Calculated properties

Within r²SCAN+rVV10, the reaction WF5* → WF4* + F* (further dissociation; following WF6 → WF5* + F*; the grafted W is bonded to five Co of the surface) on uncovered Co(0001) surface (slab model with a 0.84 nm² lateral cell) is found to have a W-F distance at the transition state (a bond that the reaction breaks) of 2.53 Å and a lower bound on the transition state's imaginary frequency of 121 cm-1.
Within r²SCAN+rVV10, the reaction WF4* → WF3* + F* (further dissociation; following WF6 → WF5* + F* and then WF5* → WF4* + F*; the grafted W is bonded to four W of the surface) on bare W(110) (1.13 nm² cell) is found to have a W-F distance at the transition state (a bond that the reaction breaks) of 2.45 Å and a lower bound on the transition state's imaginary frequency of 220 cm-1.